CaCrF4 [I4/mcm], O_F defect, 1 in every 16 substituted by r2SCAN => net spin magnetic moment per cell 15 μ_B, largest local magnetic moment (spin contribution) 3.741 μ_B
Ge4SSe3 [Pm], Al_Ge defect (site 3 of 4), 1 in every 16 substituted by LDA (remark: doubtful: the moment doesn't fit the electron count, so bands are partly filled on this k-mesh) => net spin magnetic moment per cell 0.730 μ_B, largest local magnetic moment (spin contribution) 0.112 μ_B
InGaS2 [P-6m2], neutral V_Ga defect, 32 atoms per supercell by PBE+D3 (remark: doubtful: the moment doesn't fit the electron count, so bands are partly filled on this k-mesh) => net spin magnetic moment per cell 0.799 μ_B, largest local magnetic moment (spin contribution) 0.117 μ_B
Mg2Zn2SSe3 [P3m1], Al substituting for Zn (next to 4 Se), 25% Al by HSE06 (remark: doubtful) => net spin magnetic moment per cell 0.375 μ_B, largest local magnetic moment (spin contribution) 0.093 μ_B
CdHgSTe [R3m], Sb_Te defect, 1 in every 7 substituted by HSE06 (remark: doubtful) => net spin magnetic moment per cell 2.996 μ_B
In2Ga4PAs5 [Pm], Ti substituting for In (next to 2 As and 2 P), 1 in 4 by PBE => net spin magnetic moment per cell 0.925 μ_B, largest local magnetic moment (spin contribution) 0.686 μ_B
SbNiO3 [R3], neutral Sb vacancy (site 2 of 2), 40-atom cell by RPBE (remark: doubtful) => net spin magnetic moment per cell 0.267 μ_B, largest local magnetic moment (spin contribution) 1.481 μ_B
α-Ge3N4, neutral V_Ge defect (site 1 of 2), 28 atoms per supercell by BLYP => net spin magnetic moment per cell 4 μ_B, largest local magnetic moment (spin contribution) 1.030 μ_B
InAl6P7 [Cm], neutral V_P defect (site 5 of 7), 42 atoms per supercell by r2SCAN (remark: doubtful) => net spin magnetic moment per cell 1 μ_B
HfSiC2 [P3m1], neutral Hf vacancy (site 1 of 3), 36-atom cell by PBE (remark: doubtful: the moment doesn't fit the electron count, so bands are partly filled on this k-mesh) => net spin magnetic moment per cell 1 μ_B, largest local magnetic moment (spin contribution) 0.836 μ_B
GaAlNP [P3m1], Pb_Ga defect (next to 4 N), Pb doping level: 12.5% by revPBE+D3(BJ) (remark: doubtful) => net spin magnetic moment per cell 0.076 μ_B, largest local magnetic moment (spin contribution) 0.018 μ_B
wurtzite GaP, Ge_P defect, 1 in every 18 substituted by PBE (remark: doubtful) => net spin magnetic moment per cell 0.215 μ_B, largest local magnetic moment (spin contribution) 0.031 μ_B
YTiSi [P4/nmm], neutral Si vacancy, 24-atom cell by r2SCAN (remark: doubtful) => net spin magnetic moment per cell 3.471 μ_B
Y2H6P3F3 [P321], neutral V_H defect, 42 atoms per supercell by PBE => net spin magnetic moment per cell 1 μ_B
Rb2Hf2O5 [P4/mmm], Ba_Rb defect (20-fold site), 1 in every 8 substituted by PBE (remark: doubtful) => net spin magnetic moment per cell 0.184 μ_B, largest local magnetic moment (spin contribution) 0.008 μ_B
SnO2 [P42/nmc], neutral F_i defect, 24 atoms per supercell by PBE => net spin magnetic moment per cell 1 μ_B, largest local magnetic moment (spin contribution) 0.138 μ_B
SnSi3O8 [Cmmm], neutral V_Si defect (site 2 of 2), 24 atoms per supercell by PBEsol (remark: doubtful: the cell isn't fully relaxed) => net spin magnetic moment per cell 2.361 μ_B, largest local magnetic moment (spin contribution) 0.538 μ_B
HgMnTe2 [P-4m2], In substituting for Hg, 1 in 8 by PBE (remark: doubtful) => net spin magnetic moment per cell 0.001 μ_B, largest local magnetic moment (spin contribution) 4.078 μ_B
Ge2SiN4 [Cc], neutral N vacancy (site 2 of 4), 28-atom cell by r2SCAN+D3(BJ) => net spin magnetic moment per cell 1 μ_B, largest local magnetic moment (spin contribution) 0.096 μ_B
MgCr2O4 [I41/amd], neutral Mg vacancy, 28-atom cell by PBE+U => net spin magnetic moment per cell 0.002 μ_B, largest local magnetic moment (spin contribution) 2.951 μ_B
LiCaN [Pnma], neutral V_Ca defect, 24 atoms per supercell by WC => net spin magnetic moment per cell 2 μ_B, largest local magnetic moment (spin contribution) 0.187 μ_B
GaAlB4N6 [Cm], neutral N vacancy (site 4 of 6), 36-atom cell by HSEsol (remark: doubtful) => net spin magnetic moment per cell 0.250 μ_B, largest local magnetic moment (spin contribution) 0.032 μ_B
tetragonal BaO2 [I4/mmm], Cl_O defect, Cl doping level: 6.25% by PBE => net spin magnetic moment per cell 1 μ_B, largest local magnetic moment (spin contribution) 0.208 μ_B
CdCr2S4 [I41/amd], Al_Cd defect, 1 in every 4 substituted by optB88-vdW (remark: doubtful: the moment doesn't fit the electron count, so bands are partly filled on this k-mesh) => net spin magnetic moment per cell 24 μ_B, largest local magnetic moment (spin contribution) 3.050 μ_B